Computed values

formula & space group & system & functional & remark & result & lab value \\
\hline
WSeS & P-3m1 & interstitial H & HSE06 & - & transition level above valence band (+1/0) 1.08 eV; transition level below conduction band (+1/0) 0.31 eV; transition level above valence band (0/-1) 1.28 eV; transition level below conduction band (0/-1) 0.11 eV & - \\
m-HfO$_2$ & - & Nb substitutional on Hf complexed with a S substitutional on O & HSE06 & some electrons of Nb_Hf–S_O(-2) may be the host's own; a level of Nb_Hf–S_O may be missing & transition level above valence band (-1/-2) 5.52 eV; transition level below conduction band (-1/-2) 0.16 eV & - \\
open-framework Si (Si24) & Cmcm & (010) surface, ending in half a plane of Si over Si, from the bulk band edges & HSE06 & - & ionization potential 4.76 eV & Si (Fd-3m): ionisation energy = 5.2 eV \\
monoclinic bismuth indium sulfide (Bi$_3$In$_5$S$_{12}$) & C2/m, monoclinic & N substitutional on S, Wyckoff 4i, at 0.19 0 0.35 in direct coordinates & r²SCAN with HSE06 band edges & - & transition level above valence band (+3/-1) 0.86 eV; transition level below conduction band (+3/-1) 1.23 eV & - \\